Compound  Symmetry  System  Functional  Remark  Result
InPbBi  Cm  -  hybrid DFT (HSE06)  -  mean density of states in a window of roughly ±0.2 eV centred on E_F 0.431 states/eV per atom
Co4ZnAl3  P4/mmm, no. 123  -  hybrid DFT (HSE06)  without LO-TO splitting  ω_max(Γ) 436 cm^-1
Ti3MoCo2Cu2  P4mm, no. 99  -  SevenNet-l3i5 (machine-learned potential)  without LO-TO splitting  ω_max(Γ) 289 cm^-1
KBaHgSb  P-43m, no. 215  -  DFT (r2SCAN)  -  compression modulus 21 GPa
HfAl2F8  C2/m  +1% biaxial strain in the (010) plane  hybrid DFT (HSE06)  -  volume per atom 14 Å^3/atom
TaWS2Se2  Pm, no. 6  -  r²SCAN+D3(BJ)  -  volume per atom 20 Å^3/atom
ZnLa2MnO6  R-3, no. 148  -  B3LYP  -  calculated bandgap 3.8 eV
Ba2LaTaO6  C2/m, no. 12  under uniaxial strain of +0.5% in the [100] direction  DFT-PBEsol  doubtful  CBM effective mass 0.73 mₑ
carbon tetraiodide (CI4)  I-42m, no. 121  under uniaxial strain of -1.6% in the [110] direction  r²SCAN+D3(BJ)  -  elastic strain energy 0.426 meV/atom; uniaxial stress σ (positive in tension) -0.195 GPa
Zr4Pt2NiPd  Pm, no. 6  +1.6% isotropic strain within the (001) plane  DFT (r2SCAN)  -  length of lattice vector a 5.479 Å; b 4.374 Å; lattice constant c 6.226 Å; calculated density 10.24 g/cm³; mean nearest-neighbor separation 2.751 Å; minimum first-shell distance around Pt 2.744 Å
Sr3Al  P4/mmm, no. 123  -  hybrid DFT (HSE06)  without LO-TO splitting  ω_max(Γ) 170 cm^-1
Cs3KRb2S6  Imm2, no. 44  -  PBEsol+D3  doubtful: it includes the strain energy of another functional's geometry  ΔE_f -1.2 eV per atom